According to r²SCAN, Mn replacing In at the I_2 fault, (0001) plane, in indium nitride (space group P6_3mc) (charge state -1) has a Bader charge of Mn (on the site nearest the fault plane) of 1.38 e, a distance from Mn to its nearest atom (on the site nearest the fault plane) of 2.081 Å, a Bader charge of Mn (far from the fault) of 1.39 e and a distance from Mn to its nearest atom (far from the fault) of 2.069 Å.